Compound & Symmetry & System & Theory & Remark & Result \\
\hline
aqueous Si–O bond cleavage by H2O, assisted by H$_{3}$PO$_{4}$, in the low-k organosilicate model cluster Si(CH$_{3}$)$_{2}$(OH)-OSi(OH)$_{3}$ & - & with 3 extra explicit water molecules and 1 M etchant, via an associative route & r²SCAN-D4/SMD//B3LYP-D4 & this method missed its lab check; the change with temperature is unreliable & log10(k$_{Eyring}$/s⁻¹) per bond at 80 °C with 1 mol/L etchant -3.5; log10(k$_{Eyring}$/s⁻¹) per bond at 160 °C with 1 mol/L etchant -2.5 \\
gas-phase reaction PBr3 + H2O → PBr2(OH) + HBr & - & - & transition-state theory on ωB97M(2)//PBE0-D3(BJ) & not checked against measurements; the barrier from the reactants' complex may be much higher & log10(k′/s⁻¹), with k′ the pseudo-first-order rate constant at 100 Pa co-reactant and 200 °C -17.3; log10(k′/s⁻¹), with k′ the pseudo-first-order rate constant at 100 Pa co-reactant and 300 °C -13.8; log10(k′/s⁻¹), with k′ the pseudo-first-order rate constant at 100 Pa co-reactant and 400 °C -11.4 \\
the gas-phase reaction ZnCl2(NMe3) → ZnCl2 + NMe3 & - & - & ωB97M-V//PBE0-D3(BJ) & not checked against measurements & bond-breaking enthalpy at 298 K 101.1 kJ mol⁻¹; Gibbs free energy change of the reaction at 298 K and 1 bar 61 kJ mol⁻¹; Gibbs free energy change of the reaction at 500 K and 1 bar 33 kJ mol⁻¹; Gibbs free energy change of the reaction at 700 K and 1 bar 5 kJ mol⁻¹ \\
CsAgCl$_{3}$ & I4/mmm, tetragonal & structure optimized with r2SCAN & r2SCAN & without dispersion, so weakly bound layers or chains may lie too far apart & ballistic-limit conductance per cross-sectional area, current crossing the (001) plane 0.0596 ×10¹⁵ S/m²; ballistic-limit conductance per cross-sectional area, current crossing the (100) plane 0.127 ×10¹⁵ S/m²; ballistic-limit conductance per cross-sectional area, current crossing the (110) plane 0.121 ×10¹⁵ S/m²; ballistic-limit conductance per cross-sectional area, current crossing the (101) plane 0.117 ×10¹⁵ S/m²; ballistic-limit conductance per cross-sectional area, current crossing the (111) plane 0.120 ×10¹⁵ S/m² \\